DFT results

formula & space group & case & measured & method & remark & result \\
\hline
HfZrBr6Cl2 & P1 & - & - & PBE+D3(BJ) & doubtful & CBM effective mass 3.78 m_e \\
CsGaS2-mC16(001) & C2/c & d_slab = 8.3 Å & - & PBE+D3 & - & ionization potential (IP) 5.24 eV \\
Sc2Co(101) & I4/mcm & d_slab = 4.2 Å & - & SevenNet-l3i5 (machine-learned potential) & - & surface energy per unit area 0.84 J/m2 \\
In4GaAlAs6 & P1 & neutral Al interstitial, pure-element reservoirs, 24-atom supercell & - & r2SCAN & doubtful: it includes the strain energy of another functional's geometry & formation energy 2.56 eV \\
Si3C & R-3m & P substituting for Si (next to 3 C), 16.7% P & - & SCAN & - & DOS within ~0.4 eV of EF 0.179 states/eV per atom \\
B1 ZrN(001) & - & d_slab = 4.6 Å & - & r2SCAN & - & mean nearest-neighbour distance 2.231 Å; film thickness (nucleus to nucleus) 2.325 Å; minimum nearest-neighbour distance 2.231 Å \\
Li2CuMo2O8 & P-1 & - & - & PBE & - & crystal density 4.438 g/cc; mean nearest-neighbour distance 1.856 Å; length of lattice vector a 5.147 Å; unit-cell edge length b 5.511 Å; cell parameter along the c axis 6.064 Å; mean separation ⟨d⟩ between molybdenum and its 5 closest neighbors 1.889 Å \\
In2GaAs3 & Imm2 & (100) surface, 4.2 Å film & - & MACE-MPA-0 (machine-learned potential) & - & surface energy per unit area 0.41 J/m2 \\
ordered InAs0.375P0.125Sb0.5 & P3m1 & - & - & PBE+D3(BJ) & doubtful: it includes the strain energy of another functional's geometry & ΔEf -0.08 eV per atom \\
ZrWCS & P-6m2 & Te-for-S substitution (next to 6 Zr), 1-in-8 replacement & - & PBE & doubtful: it includes the strain energy of another functional's geometry & substitutional energy 2.77 eV \\
ordered In0.5Ga0.5S & R3m & sheet, layer count 3 & - & HSE06@PBE & doubtful & electron affinity 4.75 eV \\
D022 ZrAl3(100) & I4/mmm & d_slab = 5.9 Å & ZrAl3 (phase not stated): work function 3.31 eV (1400 K, approximate) & r2SCAN & - & work function Φ 4.19 eV \\
α-V2O5 & Pmmn & - & formation enthalpy -1551 kJ/mol, or -2.296 eV/atom (orthorhombic, 298 K) & PBEsol & - & ΔEf -2.34 eV per atom \\
Ge3C & P3m1 & neutral Ge monovacancy (next to 3 C), 36-atom simulation cell, Ge-rich chemical potentials & - & MACE-MPA-0 (machine-learned potential) & - & formation energy 2.09 eV \\
CoPdGeSi(110) & P4mm & d_slab = 4.6 Å & - & LDA & - & DOS within ~0.2 eV of EF 0.861 states/eV per atom \\
chalcopyrite CuGaSe2 & - & Cl-for-Se substitution, x_Cl = 12.5% & - & PBEsol & - & length of lattice vector a 5.576 Å; cell parameter along the c axis 11.27 Å; ⟨d⟩ from the doped site to its 4 NNs 2.560 Å; change in average atomic volume 1.995 % \\
ordered Ga0.5Al0.5Sb(100) & P-4m2 & d_slab = 19.6 Å & - & PBE+D3 & - & ionization potential (IP) 4.61 eV \\
TaMoSe4 & P-6m2 & Bi-for-Se substitution (next to 3 Mo), 1-in-16 replacement & - & r2SCAN+rVV10 & doubtful & DOS within ~0.4 eV of EF 0.492 states/eV per atom \\
Pb2SSe & R-3m & (11-20) surface, 8.6 Å film & - & RPBE & - & ionization potential (IP) 4.65 eV \\
TiSi & - & (100) film, about 11 Å thick, with niobium in place of the outermost titanium & - & r2SCAN & - & DOS within ~0.2 eV of EF 0.565 states/eV per atom \\
K2NaAlP2 & Ibam & - & - & PBE & - & VRH shear modulus G 16.57 GPa; VRH Young's modulus 40.58 GPa; Voigt-Reuss-Hill Poisson ratio ν_VRH 0.224; speed of sound (longitudinal, polycrystalline) 4.778 km s⁻¹; transverse acoustic velocity vT in polycrystalline form 2.849 km s⁻¹; elastic-constant Debye temperature TD 317.9 K \\
Pt5PdSi3 & C2 & Ni-for-Pd substitution, 1-in-4 replacement & - & r2SCAN & doubtful: it includes the strain energy of another functional's geometry & substitutional energy 0.41 eV \\
Be2B & - & (111) film, about 11 Å thick, with Mn for the outermost Be & - & PBE & - & work function Φ 3.83 eV \\
Hf2Zr3Pb & P-6m2 & - & - & PBEsol & - & DOS within ~0.4 eV of EF 0.885 states/eV per atom \\